DFT results

Rh7 Y1 (Fm-3m), copper on the rhodium site (Cu<sub>Rh</sub>) (next to 12 Rh), 1 out of 28 | DFT-r2SCAN | lattice constant a 7.798 Å | mean distance from the doped site to its 12 nearest neighbours 2.770 Å | change in volume per atom -0.102 %
Ni3Si (Pm-3m), Pb substituting for Si, 1 in 8 | DFT-r2SCAN | density of states within about 0.4 eV of the Fermi level 0.624 states/eV per atom
Al3 Ni1 Pt1 Rh1 (I4/mmm) | DFT-PBEsol | transverse speed of sound in a polycrystal 2.962 km/s | elastic Debye temperature 419.4 K
Bi1 Ca1 Na3 Sb2 Sr2 (Amm2) | PET-OMat-S (machine-learned potential) | lowest optical phonon at the zone centre (negative if imaginary) 63.98 cm⁻¹
(100) Ca1 O2 surface (Pna2<sub>1</sub>), t<sub>film</sub> = 14.0 Å | DFT-r2SCAN | ionization energy 4.3 eV
Ba3 Bi2 Na3 Sb1 (P-62m) | DFT-HSE06 | theoretical band gap 1.1 eV
VAu3 (P4/nmm), (110) surface, 8.8 Å film | DFT-PBEsol | mean distance to the nearest neighbour 2.660 Å | distance between the film's outermost nuclei 6.665 Å | shortest distance between two atoms 2.387 Å
Ba2 Ga4 In3 Zn1 (P-4m2), neutral indium monovacancy (V<sub>In</sub>) (4-fold site), supercell of 30 atoms | TM | density of states within about 0.4 eV of the Fermi level 0.377 states/eV per atom